Task: estimate the r2SCAN+rVV10 shifted to the HSE06 gap result for SrTmInBr$_6$ (P$\bar{3}$1c).
Answer: long-wavelength refractive index 1.89, ε$_∞$ 3.57, refractive index at a wavelength of 589 nm 1.95, birefringence in the long-wavelength limit 0.020, Δn at 589 nm 0.021 and V$_d$ 19

Q: What does DFT-r2SCAN give for Mg$_2$ScTaO$_6$ (R3)?
A: The number of electrons in occupied 3d states per Sc atom is 1.2, the occupied Sc 3d band centre relative to the VBM is -2.34 eV, the number of electrons in occupied 5d states per Ta atom is 2.3, the occupied Ta 5d band centre relative to the VBM is -3.45 eV, the number of electrons in occupied 2p states per O atom is 5.1 and the occupied O 2p band centre relative to the VBM is -1.83 eV.